Q: What does r2SCAN give for V_O near the a-Al2O3/a-In3GaZn2O8 interface (with the Fermi level at the a-In3GaZn2O8 VBM and O2 molecules as reference state, 1.2 Å into a-Al2O3 from interface 1, 3 aluminum neighbors) (remark: one site in one model; not checked against measurements)?
A: The formation energy (q = +1) is 4.70 eV and the formation energy (q = 0) is 6.83 eV.

Task: estimate the ωB97M-V/C-PCM//B3LYP-D4 result for the oxidation by H2O2 in water of the Ge–Si bond in SiGe under native oxide (modeled as a Ge(OSiH3)(SiH3)2-SiH3 cluster) (3 additional explicit water molecules, 1 M etchant, stepwise oxidation) (remark: this method missed its lab check; ωB97M-V's barriers for Ge and SiGe are far above those from measured etch rates).
Answer: Gibbs energy of activation at 25 °C taken as the largest increase from the reactants or any preceding minimum 108.0 kJ mol⁻¹ and base-10 logarithm of the per-bond Eyring rate in s⁻¹ at 25 °C and an etchant concentration of 1 mol L⁻¹ -6.1

Task: estimate the r2SCAN with a full core hole result for an O atom (neighbours In at 2.23 Å (which has 6 O), In at 2.24 Å (6 O), In at 2.25 Å (6 O)) in amorphous In2O3 (defect-free, quenched sample 4, 1 eV broadening, energy scale calibrated to ZnO's measured peak) (remark: such values missed their lab check; a learned potential made the glass).
Answer: O K-edge absorption threshold (taken at a cross-section of 0.25 Mb) 530.92 eV, normalized first moment of the O K-edge XAS spectrum over 528–548 eV 537.60 eV, X-ray absorption peak energy E_p (O K edge, 1st of 4 peaks) 532.4 eV, energy of the 2nd of 4 peaks in the O K-edge XANES 536.1 eV, photon energy at the 3rd of 4 O K-edge absorption maxima 538.1 eV and position of the 4th of 4 absorption peaks at the O K edge 544.4 eV

Q: What does HSE06-D3(BJ)//r2SCAN+rVV10 give for the reaction Mg* + Cl* + Hacnac(g) → Mg(acnac)* + HCl(g) (acnac = 4-iminopent-2-en-2-olate) at a top Mg atom (originally bonded to 5 Cl) on MgCl2(10-14) (1.56 nm² cell) (remark: not checked against measurements)?
A: The ligand-uptake reaction energy is 0.11 eV.

Q: What does ωB97M-V//ωB97X-D3(BJ) give for the gas-phase formation of C2H4⁺ from Cu(C2H4)⁺ by elimination of atomic Cu (remark: not checked against measurements)?
A: The dissociation energy at 0 K is 4.65 eV.

Q: What does ωB97X-D3(BJ) give for the saddle point on the gas-phase reaction path from Si(CH3)3(OCH3) + SiH3NHSiH3 to Si(CH3)3(N(SiH3)2) + CH3OH (singlet path; second reactant: a molecular model of an imide bridge; surface modeled: silicon nitride)?
A: The H···O separation in the nascent bond is 1.31 Å and the Mayer bond order of the incipient H···O bond is 0.35.

Task: estimate the ωB97M-V//ωB97X-D3(BJ) result for the electron-induced dipolar dissociation of gaseous CH3CF=CH2 into H⁻ and CH3CFCH⁺ (parent molecule: 2-fluoropropene) (remark: not checked against measurements).
Answer: thermodynamic threshold (T = 0 K) 13.04 eV

Task: estimate the r2SCAN+rVV10 result for a T-phase (P42/nmc) HfO2 (110) film with 2 layers of metal ions and vacuum on both sides (2 oxygen per 26 Å² of each face exchanged for 2 fluorine apiece, indices for lattice parameters 3.6, 3.6 and 5.2 Å) (remark: not checked against measurements; the film left that phase as it relaxed, and what it became depends on the search).
Answer: Δd_1,2/d_bulk (cation layers counted from the surface, average of both surfaces) 11.4 %

Q: What does ωB97M-V//r2SCAN+rVV10 give for HNMe2 adsorbed on β-Si3N4(0001) with 6.0 OH and 6.0 NH per nm² (not dissociated, surface concentration 0.67E14 cm-2) (remark: not checked against measurements; the surface is metastable, as it has a lower form)?
A: The energy of adsorption, negative when adsorption is favorable is -0.76 eV.

Task: estimate the r2SCAN result for a Ga atom (bonded to 4 O; 2.60 Å from the defect) at an O vacancy (charge +2; the missing O was bonded to 2 In and 1 Ga; nearest metals In at 2.5 Å, In at 2.6 Å, Ga at 2.6 Å, Ga at 3.2 Å and Zn at 3.2 Å) in a-InGaZnO4 cooled at a rate of 3 × 10¹² K/s (remark: not checked against measurements; a learned potential made the glass; without the cell's charged background, about 0.2 eV higher per unit of positive charge; with the core hole its sign may differ).
Answer: Ga 1s binding energy shift without final-state effects, relative to the Ga average in the defect-free film 0.05 eV and initial-state chemical shift of the Ga 1s XPS binding energy from the same atom's defect-free value 0.31 eV

Q: What does r2SCAN+rVV10 give for PhSH adsorbed on bare RuO2(110) (not dissociated, surface concentration 0.85E14 cm-2) (remark: the slab's magnetism is unchecked; the slab's magnetism is probably much exaggerated; at best metastable, as a reacted form is lower in r2SCAN+rVV10)?
A: The closest bonding distance of adsorbate S to surface Ru is 2.46 Å, the d_min(H···O) for S-H···O hydrogen bonds donated by the adsorbate is 1.99 Å, the maximum adsorption-induced S–H bond length change is 0.026 Å, the maximum adsorption-induced S–C bond length change is 0.013 Å and the largest C-C bond length change, adsorbed minus free molecule is 0.010 Å.

Task: estimate the r2SCAN+rVV10 result for wz-ZnO with a cation-site Mg concentration of 50% ((0001) layer biaxially strained by 0%, one Zn24Mg24O48 quasirandom cell, no configurational averaging).
Answer: volume per cation 23.44 Å³, c/a axial ratio 1.581, mean u parameter 0.3854 and in-plane film stress, averaged over the two in-plane directions (tensile > 0) 0.0 GPa

Task: estimate the r2SCAN result for an O atom (bonded to 4 In; 3.99 Å from the defect) at an O vacancy holding two H (charge 0; as two H on metals; the missing O was bonded to 3 In and 1 Zn; nearest metals In at 1.9 Å, In at 2.5 Å, In at 2.5 Å, Zn at 2.6 Å and In at 3.6 Å) in amorphous In-Ga-Zn oxide (In:Ga:Zn = 5:1:3) (remark: not checked against measurements; a learned potential made the glass; with the core hole its sign may differ).
Answer: O 1s binding energy shift without final-state effects, relative to the O average in the defect-free film -0.63 eV and initial-state chemical shift of the O 1s XPS binding energy from the same atom's defect-free value -0.06 eV

Task: estimate the rev-vdW-DF2 result for N2H4 adsorbed on Cl-precovered Ru(0001) with 6.9 Cl atoms per nm² (simulation cell of 1.02 nm² in the surface plane).
Answer: shortest interfacial N–Ru bond, adsorbate N to surface Ru 2.16 Å, internal N-H bond length of the adsorbate 1.03 Å and intramolecular N–N bond length of the adsorbed species 1.46 Å

Q: What does LC-ωPBE-D3(BJ)/SMD//B3LYP-D4 give for the aqueous cleavage of the Si-H bond of SiH(SiH3)2-H (a cluster model of silicon) by water (3 further explicit waters, in pure water, associative path) (remark: this method missed its lab check; the change with temperature is unreliable)?
A: The lg(k/s⁻¹) per bond from Eyring theory in pure H2O at 80 °C is -7.1 and the lg(k/s⁻¹) per bond from Eyring theory in pure H2O at 160 °C is -5.0.

Task: estimate the RPBE on r2SCAN+rVV10 geometries result for hafnium adatom on freestanding polycrystalline-type graphene with a 21.8° tilt grain boundary of pentagon-heptagon (5-7) dislocations (remark: not checked against measurements; assumes that the spin changes freely).
Answer: energy barrier for passing through the monolayer from the landing site 3.82 eV